AgPdMg₂ in P4/mmm was studied in DFT-r2SCAN (remark: doubtful), where its mean Fermi velocity equals 9.545 10⁵ m/s.
FeRh in Pmma was studied in WC (remark: not the ground state; doubtful), where its mean Fermi velocity equals 2.359 10⁵ m/s.
Cu₂W in P6/mmm (lattice fixed to that of TiCu₂) was studied in DFT-r2SCAN (remark: doubtful), where its mean Fermi velocity equals 2.840 10⁵ m/s, its Drude plasma energy (mean over directions) equals 4.961 eV and its Drude plasma energy (along c) equals 6.331 eV.
Within DFT-PBEsol, alpha-nickel sulphide (remark: doubtful) is found to have a mean Fermi velocity of 3.532 10⁵ m/s.
Within DFT-r2SCAN, InY₂S in R3̄m (remark: doubtful) is found to have a mean Fermi velocity of 4.697 10⁵ m/s.
Within OFR2, Ag₃Pt in Pm3̄m is found to have a mean Fermi velocity of 8.710 10⁵ m/s.
AlSb (aluminium antimonide) in P6₃/mmc was studied in DFT-r2SCAN, where its mean Fermi velocity equals 8.549 10⁵ m/s and its energy relative to the zinc blende structure equals 282.2 meV/atom.
Within DFT-PBEsol, AlLa2Y in I-4m2 is found to have a mean Fermi velocity of 2.817 10⁵ m/s, a Drude plasma energy (mean over directions) of 3.626 eV, a Drude plasma energy (in the basal plane) of 3.735 eV, a Drude plasma energy (along c) of 3.398 eV, a resistivity times mean free path, ρλ (mean over directions) of 12.08 10⁻¹⁶ Ω m² and a resistivity times mean free path, ρλ (in the basal plane) of 11.32 10⁻¹⁶ Ω m².
Within r2SCAN+rVV10, ScZrRh2 in P4/mmm (remark: doubtful) is found to have a mean Fermi velocity of 3.836 10⁵ m/s.
MoTa₂Nb in F4̄3m (lattice fixed to that of NbW₂Mo) was studied in DFT-r2SCAN (remark: doubtful), where its mean Fermi velocity equals 6.487 10⁵ m/s.
Within DFT-PBEsol, LaBa₃ in Cmmm (remark: doubtful) is found to have a mean Fermi velocity of 2.366 10⁵ m/s.
Within DFT-PBEsol, L12 Cu3Ag in Pm-3m (remark: doubtful) is found to have a mean Fermi velocity of 8.433 10⁵ m/s.